Simulation summary

* interstitial O near the interface of SiO2 on Si(001) (model 3), 0.1 Å into the Si from interface 1, bonded to 2 Si at charge 0, bonded to 2 Si at charge -2: TASK (remark: one site in one model; a metastable level in HSE06; its rebonding leaves an atom further out short of a bond; the same calculation in HSE06 missed its lab check) -1/-2 trap level above the silicon valence band edge 0.94 eV